Calculated properties

Q: What does r2SCAN + spin-orbit coupling give for holes in LaCoC2 (Cc) (remark: The undoped crystal's own electrons and holes change the coefficient by 10 μV/K or more up to 10²⁰ per cm³ at 300 K, up to 10²¹ at 600 K and up to 10²¹ at 900 K, and the second set's often at heavier doping and lower temperature too. Those values, of which some even have their sign reversed, hang on the gap, and on giving electrons and holes the same relaxation time. r2SCAN usually makes a gap too narrow. HSE06 gives these bands a gap of 0.31 eV)?
A: The Seebeck coefficient at 600 K (doping 1e+18 per cm³) is -27 μV/K, the Seebeck coefficient at 600 K (doping 1e+19 per cm³) is -24 μV/K, the Seebeck coefficient at 600 K (doping 1e+20 per cm³) is 3 μV/K and the Seebeck coefficient at 600 K (doping 1e+21 per cm³) is 91 μV/K.

Task: estimate the HSE06 + spin-orbit coupling result for holes in 19H-SiC (P3m1).
Answer: Seebeck coefficient at 600 K (doping 1e+20 per cm³) 304 μV/K and Seebeck coefficient at 600 K (doping 1e+21 per cm³) 122 μV/K